Calculated properties

According to DFT-PBEsol, a neutral In-on-Al antisite in CuInAl4O8 (space group F-43m) (56-atom cell, from the pure elements) has an E_f of 4.18 eV.